DFT results

We ran r²SCAN on HfZrTi2P2 in No. 107 and found that its calculated E_gap with SO coupling is 0.00 eV.
When Ni2Te3 in No. 166 is calculated with r2SCAN+rVV10, the calculated E_gap with SO coupling is 0.00 eV.
We ran r2SCAN+rVV10 on BiSn2Te3 in No. 71 and found that its calculated E_gap with SO coupling is 0.00 eV.
When La6SbAs5 in No. 12 is calculated with r2SCAN+rVV10, the calculated E_gap with SO coupling is 0.00 eV.
When SrCaAuAl in No. 38 is calculated with r²SCAN, the calculated E_gap with SO coupling is 0.00 eV.
When MgRhPdSb in No. 216 is calculated with r²SCAN, the calculated E_gap with SO coupling is 0.00 eV.
We ran r²SCAN on K4Sc3PaS8 in No. 166 and found that its calculated E_gap with SO coupling is 0.00 eV.
When Au4HgP10 in No. 160 is calculated with HSE, the calculated E_gap with SO coupling is 0.00 eV.
When CaMg14ZnO16 in No. 47 is calculated with HSE, the calculated E_gap with SO coupling is 5.35 eV.
We ran r²SCAN on CuAu3Ga2 in No. 59 and found that its calculated E_gap with SO coupling is 0.00 eV.
When Ti6Ir5Cu in Cmmm is calculated with r²SCAN, the calculated E_gap with SO coupling is 0.00 eV.
When TaFeNi14 in P4/mmm is calculated with r²SCAN, the calculated E_gap with SO coupling is 0.00 eV.
We ran r²SCAN on Mg2Ir5InB2 in No. 127 and found that its calculated E_gap with SO coupling is 0.00 eV.
When SrAu4Al8Si in No. 99 is calculated with r²SCAN, the calculated E_gap with SO coupling is 0.00 eV.
We ran r²SCAN on Y3IrC4 in No. 12 and found that its calculated E_gap with SO coupling is 0.00 eV.
When HfMn6Sn6 in No. 191 is calculated with r²SCAN, the calculated E_gap with SO coupling is 0.00 eV.